DFT (PBE) run on In3GaP4 in P-43m, cubic, -2.4% biaxial strain in the (111) plane finished: hole mass (harmonic mean over directions) = 0.157 m_e, energy relative to the unstrained cell = 13.27 meV/atom, mean in-plane stress, positive in tension = -3.631 GPa
vdW-DF-C09 run on LuAgTa4O12 in P-1 (remark: doubtful) finished: hole mass (harmonic mean over directions) = 1.748 m_e
r2SCAN meta-GGA run on Zn4GeSi3N8 in P-4, tetragonal finished: hole mass (harmonic mean over directions) = 1.315 m_e
DFT (PBE) run on lead metastannate (PbSnO3) in Amm2, orthorhombic (remark: doubtful) finished: hole mass (harmonic mean over directions) = 1.690 m_e
DFT (PBE) run on orthorhombic bismuth fluoride, -4.5% biaxial strain in the (001) plane, other dimensions held (remark: doubtful) finished: hole mass (harmonic mean over directions) = 4.517 m_e
SCAN run on PZT 50/50 (Pb2ZrTiO6) in Pmm2, orthorhombic, +1% biaxial strain in the (001) plane, other dimensions held (remark: doubtful) finished: hole mass (harmonic mean over directions) = 0.572 m_e
DFT (PBE) run on YInAlN3 in C2/m, monoclinic finished: hole mass (harmonic mean over directions) = 0.603 m_e
rev-vdW-DF2 run on ZrWO5 in Pm, monoclinic, +1% biaxial strain in the (001) plane finished: hole mass (harmonic mean over directions) = 1.893 m_e, energy relative to the unstrained cell = 2.524 meV/atom, mean in-plane stress, positive in tension = 2.950 GPa
r2SCAN+rVV10 run on thallium hexafluoroarsenate (TlAsF6) in R-3, rhombohedral finished: hole mass (harmonic mean over directions) = 3.155 m_e
PBE+D3 run on AlIn2GaS6 in R3, rhombohedral finished: hole mass (harmonic mean over directions) = 0.647 m_e
DFT (PBE) run on MgAl2HfO6 in P4/mmm (remark: doubtful) finished: hole mass (harmonic mean over directions) = 0.956 m_e
DFT-LDA run on ScCl3 in R-3, +4.5% biaxial strain in the (0001) plane, other dimensions held finished: hole mass (harmonic mean over directions) = 1.045 m_e, energy relative to the unstrained cell = 13.46 meV/atom, mean in-plane stress, positive in tension = 2.432 GPa
DFT (PBEsol) run on germanium monotelluride (GeTe), atomically thin sheet, +3% biaxial strain in its plane finished: hole mass (harmonic mean over directions) = 0.181 m_e, energy relative to the unstrained cell = 14.70 meV/atom, mean in-plane stress, positive in tension = 1.627 N/m
DFT (PBE) run on Cd2MgMoO6 in I4/m (remark: doubtful) finished: hole mass (harmonic mean over directions) = 3.798 m_e
DFT-LDA run on Sc2InGaO6 in R3, rhombohedral, +0.5% biaxial strain in the (0001) plane (remark: doubtful) finished: hole mass (harmonic mean over directions) = 2.574 m_e
PBE+D3(BJ) run on Cd2Zn2S3Se in P3m1, trigonal, +1.2% uniaxial strain along [1-100] finished: hole mass (harmonic mean over directions) = 0.403 m_e, energy relative to the unstrained cell = 0.591 meV/atom, uniaxial stress, positive in tension = 0.639 GPa